Computed values

Within HSE06 on r2SCAN geometries, an O vacancy (charge +1; the missing O was bonded to 2 In and 1 Ga; nearest metals Ga at 1.8 Å, In at 2.3 Å, In at 2.6 Å, Zn at 2.7 Å and Ga at 3.1 Å) in InGaZnO4 in a low-density amorphous state at 4.75 g/cm³ (remark: not checked against measurements; a learned potential made the glass; this form is never the stable one in HSE06) is found to have a standard deviation of the whole ESR pattern from In, Ga and H hyperfine splittings of 77.5 mT, a standard deviation of the whole ESR pattern from In, Ga and H hyperfine splittings (without the nucleus that adds most) of 30.4 mT and a participation ratio of the spin (as a share of a cell of about 170 atoms) of 0.035.